Calculated properties

* antipolar orthorhombic (Pbca) HfO2 with Y on 6.25% of the cation sites, Gd on 6.25% of the cation sites and compensating vacancies on 3.12% of the O sites, stress-free, one quasi-random Hf28Y2Gd2O62 cell: r2SCAN+rVV10 effective coordination number of Y 6.7, mean bond length of Y 2.268 Å, effective coordination number of Hf 6.5, mean bond length of Hf 2.123 Å, effective coordination number of Gd 7.1, mean bond length of Gd 2.352 Å